First-principles data

formula, system, functional, remark, Zn 2p core-level shift (CLS) from the mean Zn binding energy in the pristine film [eV]
amorphous Ga-Zn oxide (Ga:Zn = 2:1), "Zn atom (neighbours O at 1.91, 1.92, 2.01 and 2.04 Å; nearest metal Zn at 2.73 Å; 3.79 Å from the defect) at interstitial H (charge +1; as a hydroxyl; nearest metals Ga at 2.4 Å, Ga at 2.5 Å, Zn at 2.8 Å, Zn at 2.9 Å and Zn at 3.3 Å)", HSE06 ΔSCF on r²SCAN geometries, "not checked against measurements; a learned potential made the glass; includes a lasting rearrangement of the glass; without the cell's charged background, about 0.2 eV higher per unit of positive charge", -0.06
amorphous InGaZnO4, "Zn atom (neighbours O at 1.98, 1.99, 1.99 and 2.05 Å; nearest metal Zn at 3.00 Å; 2.2 Å from the defect) at an O vacancy (charge +2; the missing O was bonded to 1 In, 1 Ga and 2 Zn; nearest metals Ga at 2.0 Å, Zn at 2.1 Å, Zn at 2.2 Å, In at 2.4 Å and Ga at 3.5 Å)", LAK ΔSCF on r²SCAN geometries, "not checked against measurements; a learned potential made the glass; without the cell's charged background, about 0.2 eV higher per unit of positive charge", 0.79
a-In–Ga–Zn–O with cation ratio In:Ga:Zn = 3:1:2, "Zn atom (neighbours O at 1.94, 2.03 and 2.03 Å; H at 1.65 Å; nearest metal In at 3.06 Å; 1.65 Å from the defect) at interstitial H (charge -1; as H on metal; nearest metals Zn at 1.7 Å, Zn at 1.7 Å, In at 3.0 Å, In at 3.2 Å and Ga at 3.3 Å)", r²SCAN ΔSCF, "not checked against measurements; a learned potential made the glass; the structure isn't a minimum in HSE06; usually not the lowest form at this charge; includes a lasting rearrangement of the glass; without the cell's charged background, about 0.2 eV higher per unit of positive charge", 0.03
a-In–Ga–Zn–O with cation ratio In:Ga:Zn = 1:1:4, "Zn atom (with a share of the trapped electrons; neighbours O at 1.92 and 1.99 Å; nearest metal In at 2.63 Å; 1.77 Å from the defect) at an O vacancy holding one H (charge -1; as H on metal; the missing O was bonded to 1 In and 3 Zn; nearest metals Zn at 1.6 Å, Zn at 1.8 Å, In at 2.0 Å, Zn at 2.1 Å and Zn at 3.5 Å)", HSE06 ΔSCF on r²SCAN geometries, "not checked against measurements; a learned potential made the glass; it may ionize in a larger cell; metals trap two of the electrons, and in HSE06 such forms are almost never as stable as charge +1; without the cell's charged background, about 0.2 eV higher per unit of positive charge", 0.22